Compound, Space group, System, Method, Result, expt.
Bi₃Ca₅O, I4/mcm, -, r²SCAN, density 5.45 g cm⁻³; E_hull (compound itself excluded from the hull) 18 meV/atom; cohesive energy per atom 3.77 eV atom⁻¹; N(E_F) 0.32 per eV per atom, -
PdNi₁₅Mn₄, P4/mmm, -, r²SCAN, density 8.87 g cm⁻³; E_hull (compound itself excluded from the hull) 27 meV/atom; cohesive energy per atom 4.49 eV atom⁻¹; N(E_F) 0.57 per eV per atom, -
Rh₃NiCa₂, R3̄m, -, r²SCAN, density 7.31 g cm⁻³; E_hull (compound itself excluded from the hull) -1 meV/atom; N(E_F) 0.78 per eV per atom, -
YRe2, P63/mmc, -, r²SCAN+rVV10, density 13.86 g cm⁻³; E_hull (compound itself excluded from the hull) -165 meV/atom; cohesive energy per atom 6.99 eV atom⁻¹; N(E_F) 0.71 per eV per atom, -
Y₃RbO₅, Pnma, -, r²SCAN, density 4.65 g cm⁻³; E_hull (compound itself excluded from the hull) 50 meV/atom; cohesive energy per atom 6.45 eV atom⁻¹, -
Mn3Fe3Cu2, Pmmm, -, r²SCAN, density 7.59 g cm⁻³; E_hull (compound itself excluded from the hull) 176 meV/atom; cohesive energy per atom 3.82 eV atom⁻¹; N(E_F) 0.71 per eV per atom, -
half-Heusler RhZrSb, -, -, r²SCAN, density 8.41 g cm⁻³; E_hull (compound itself excluded from the hull) -315 meV/atom; cohesive energy per atom 5.70 eV atom⁻¹, -
Tl₂O₃, Ia3̄, no spin, r²SCAN, density 10.15 g cm⁻³; cohesive energy per atom 3.29 eV atom⁻¹; N(E_F) 0.05 per eV per atom, "Tl2O3 (Ia-3): density 10.2 g/cm³, cohesive energy 3.12 eV per atom (heats of formation)"
GaSbO4, Cmmm, -, LDA, density 6.70 g cm⁻³; E_hull (compound itself excluded from the hull) -99 meV/atom, "GaSbO4 (tetragonal, P42/mnm): density 6.57 g/cm³"
Ca₁₆Cr₁₅O₄₈S, P1̄, -, r²SCAN+U, density 4.41 g cm⁻³; E_hull (compound itself excluded from the hull) 86 meV/atom, -
Ga₃Zr₆Hf₄Sb₃, P6̄2m, -, r²SCAN, density 9.06 g cm⁻³; E_hull (compound itself excluded from the hull) 49 meV/atom; cohesive energy per atom 5.40 eV atom⁻¹; N(E_F) 0.46 per eV per atom, -
tetragonal Fe2B, I4/mcm, -, r²SCAN, density 7.42 g cm⁻³; E_hull (compound itself excluded from the hull) -28 meV/atom; cohesive energy per atom 5.41 eV atom⁻¹; N(E_F) 0.51 per eV per atom, density 7.3 g/cm³ (tetragonal)